Computed values

1. Sc3Ga in I4/mmm: HSE N(E) within ~0.2 eV of E_F 0.373 states/eV per atom, mean carrier speed at the Fermi energy 3.291 10⁵ m/s
2. Al2PtNb in P4/mmm, +0.75% uniaxial strain along [001]: HISS N(E) within ~0.2 eV of E_F 0.344 states/eV per atom, mean carrier speed at the Fermi energy 5.535 10⁵ m/s
3. MoSi2-type Au2Al in I4/mmm, +1.6% uniaxial strain along [110]: GGA-PBEsol N(E) within ~0.2 eV of E_F 0.244 states/eV per atom, mean carrier speed at the Fermi energy 11.43 10⁵ m/s, E_strain 1.489 meV per atom, stress along the uniaxial loading direction (positive for tension) 1.665 GPa
4. Pt3Cu in Pmmm: r2SCAN+rVV10 N(E) within ~0.2 eV of E_F 1.275 states/eV per atom, mean carrier speed at the Fermi energy 2.856 10⁵ m/s
5. AuMoZr2 in P4/mmm: r2SCAN+SOC N(E) within ~0.2 eV of E_F 0.755 states/eV per atom, mean carrier speed at the Fermi energy 3.864 10⁵ m/s
6. InGa2AlSb4 in C2/m: SCAN+rVV10 N(E) within ~0.2 eV of E_F 0.494 states/eV per atom
7. CdSn2As2 in R-3m, +1.5% shear strain between [11-20] and [1-100]: r²SCAN N(E) within ~0.2 eV of E_F 0.267 states/eV per atom, E_strain 0.473 meV per atom, shear stress component 0.429 GPa
8. MoRu2TiN4 in P3m1: r²SCAN N(E) within ~0.2 eV of E_F 0.669 states/eV per atom
9. AuSr2 in Pnnm, +2.4% biaxial strain in the (010) plane: GGA-PBEsol N(E) within ~0.2 eV of E_F 0.587 states/eV per atom, E_strain 3.988 meV per atom, mean in-plane stress (negative in compression) 0.589 GPa
10. InAg2Au3 in P-6m2: HSE12s N(E) within ~0.2 eV of E_F 0.227 states/eV per atom
11. AgCa2SrN in P4/mmm: GGA-PBEsol N(E) within ~0.2 eV of E_F 0.566 states/eV per atom, isotropic shear modulus μ (Hill approximation) 28.35 GPa, polycrystalline Young's modulus (Hill) 71.18 GPa, C11 100.5 GPa, C12 27.30 GPa, C13 24.67 GPa
12. AlCo2Ge2 in P-3m1, on the lattice of Co2AlSi2: GGA-PBEsol N(E) within ~0.2 eV of E_F 0.321 states/eV per atom, Drude ħω_p (rms average over x, y and z) 4.413 eV, ab-plane unscreened plasma frequency 4.749 eV, free-carrier plasma energy in the c direction 3.650 eV, product of resistivity and electron mean free path, averaged over directions 14.14 10⁻¹⁶ Ω m², ρ_0λ within the basal plane 11.95 10⁻¹⁶ Ω m²
13. Ru3WSi4 in R3: r²SCAN N(E) within ~0.2 eV of E_F 0.532 states/eV per atom
14. Au3Mg2Sb in P-3m1, on the lattice of Mg2Ir3Sb: DFT-LDA N(E) within ~0.2 eV of E_F 0.286 states/eV per atom
15. Mo2NbSi6 in C222, +2% biaxial strain in the (001) plane, other dimensions held: r2SCAN+rVV10 N(E) within ~0.2 eV of E_F 0.272 states/eV per atom, E_strain 15.84 meV per atom, mean in-plane stress (negative in compression) 8.780 GPa
16. Al2Y4O in I4/mmm: OFR2 (remark: doubtful: the average over energy may be far from the value at the Fermi level itself, and can even change the other way) N(E) within ~0.2 eV of E_F 0.532 states/eV per atom
17. Pt8Co in I4/mmm: r²SCAN (remark: doubtful: two programs disagree under PBEsol) N(E) within ~0.2 eV of E_F 1.036 states/eV per atom, max. atomic spin moment m_s 2.339 μB
18. Ni2TaZr3 in Fmm2: DFT-LDA N(E) within ~0.2 eV of E_F 0.955 states/eV per atom
19. ZnAuSrSi2 in I-4m2: SCAN N(E) within ~0.2 eV of E_F 0.220 states/eV per atom
20. In4BSb5 in Imm2, +0.5% biaxial strain in the (001) plane: rMS-RPBEl N(E) within ~0.2 eV of E_F 0.046 states/eV per atom
21. Al4TaY in F-43m: r²SCAN N(E) within ~0.2 eV of E_F 0.275 states/eV per atom
22. InAg4La in Cmmm: r2SCAN+SOC N(E) within ~0.2 eV of E_F 0.450 states/eV per atom
23. GaCuTi4C2 in P-6m2: GGA-PBEsol N(E) within ~0.2 eV of E_F 0.698 states/eV per atom
24. corundum V2O3 in R-3c: GGA-PBEsol N(E) within ~0.2 eV of E_F 0.305 states/eV per atom, spin polarization near E_F 22.86 %, max. atomic spin moment m_s 0.863 μB [measured: ordered moment 1.2 μB (for V)]